First-principles data

| crystal | symmetry | theory | energy spacing of the two uppermost valence bands [eV] |
|---|---|---|---|
| ordered Cs0.25Rb0.75Cl | Cmmm, No. 65 | r2SCAN+rVV10 | 0.00 |
| C2HgO6Rb2 | C2/m, No. 12 | r²SCAN | 0.57 |
| Cu3Po4Ta | P-43m, No. 215 | r2SCAN+rVV10 | 0.00 |
| C5H5BO4 | P21/c, No. 14 | r2SCAN+rVV10 | 0.00 |
| ClLaNb2O7Rb2 | P4/mmm, No. 123 | r²SCAN | 0.00 |
| Rb3SbO4 | I-42m | r2SCAN+rVV10 | 0.03 |
| CsF5MgTl2 | Immm, No. 71 | r²SCAN | 0.00 |
| CdIO6Sc | P-31c, No. 163 | r²SCAN | 0.03 |
| AlO6RbTi2 | C2/c, No. 15 | r²SCAN | 0.00 |
| Cs3AgSi4 | Pmmn | r²SCAN | 0.00 |
| CsO2Y | P63/mmc, No. 194 | r²SCAN | 0.09 |
| Ge2KSe4 | Cm, No. 8 | r2SCAN+rVV10 | 0.13 |
| BaBiF7Zn | P21/c, No. 14 | r²SCAN | 0.00 |
| BaILaO6 | P312, No. 149 | r²SCAN | 0.14 |
| C11H12N2O2 | P-1 | r2SCAN+rVV10 | 0.00 |
| ordered Na0.625Li0.375Br | R-3m, No. 166 | r²SCAN | 0.00 |
| Fr3Ca2I2Cl5 | I4/mmm | r2SCAN+rVV10 | 0.00 |
| Pb4GeS5 | I4 | r2SCAN+rVV10 | 0.58 |
| AsBaF5 | P-1, No. 2 | r²SCAN | 0.00 |
| HNdO5S | P21/c, No. 14 | r²SCAN | 0.00 |
| BaMgS3Sr | Pnma, No. 62 | r2SCAN+rVV10 | 0.02 |
| RbMgAlS3 | Cmcm | r²SCAN | 0.00 |
| C10H13ClN6O3 | P-1, No. 2 | r2SCAN+rVV10 | 0.04 |
| AcCs2ScSe4 | P2/m, No. 10 | r2SCAN+rVV10 | 0.03 |
| C14H13IN2O5 | Cc, No. 9 | r2SCAN+rVV10 | 0.01 |
| B2Mg3O8Ti | Pmc21, No. 26 | r²SCAN | 0.00 |
| N11Si6Y3 | P4bm, No. 100 | r²SCAN | 0.07 |
| CdCl9Cs3Hg2 | P-3m1, No. 164 | r2SCAN+rVV10 | 0.00 |
| CuNaO | I4/mmm, No. 139 | r²SCAN | 0.00 |
| AcMgON | Pca21 | r²SCAN | 0.08 |
| C16H18BrNO4 | P21, No. 4 | r2SCAN+rVV10 | 0.01 |
| HeZn6O6 | Pm-3 | r²SCAN | 0.00 |